Computed values

| Compound | Case | Method | Remark | Al 2p3/2 binding energy shift relative to the substrate peak [eV] | Initial-state part of BE(Al 2p3/2) − BE(substrate Al 2p3/2) [eV] | Screening component of the substrate-referenced aluminum 2p3/2 binding-energy shift [eV] |
|---|---|---|---|---|---|---|
| hydroxylated α-Al2O3(0001) surface with 15.3 bridging OH groups per nm² | surface Al atom (bonded to 5 O; 1.4 Å below the adsorbate-free surface's top heavy atom) beside intact adsorbed WF6, areal coverage of 0.73 per square nanometer | r2SCAN ΔSCF on r2SCAN+rVV10 geometries | its lab check passed, but had no case like this; a bond of the surface opens | 0.49 | 0.30 | 0.19 |